{"compound": "hafnium platinum selenide (HfPtSe4)", "space_group": "C2/m", "method": "HSE06+D3(BJ)", "calculated energy gap [eV]": 0.54}
{"compound": "barium lead titanium oxide (BaPbTi2O6)", "space_group": "Cm", "method": "r2SCAN meta-GGA", "calculated energy gap [eV]": 2.67}
{"compound": "HfZr3O8", "space_group": "P1", "system": "+1.5% biaxial strain in the (001) plane", "method": "HSE06@PBE", "calculated energy gap [eV]": 5.75}
{"compound": "niobium antimonide (Nb3Sb2)", "space_group": "R-3m", "method": "r2SCAN meta-GGA", "calculated energy gap [eV]": 0.00}
{"compound": "Cd3HgSeS3", "space_group": "Imm2", "method": "HSE03", "calculated energy gap [eV]": 1.17}
{"compound": "Ba2CaO3", "space_group": "P-3m1", "method": "r2SCAN0", "calculated energy gap [eV]": 4.67}
{"compound": "Ag2Cu4In3PdSn2", "space_group": "Pm", "system": "uniaxial strain ε = +1% along [001]", "method": "HSE12s", "calculated energy gap [eV]": 0.00}
{"compound": "Au2SnBi intermetallic", "space_group": "P3m1", "method": "HSE06 hybrid DFT", "calculated energy gap [eV]": 0.00}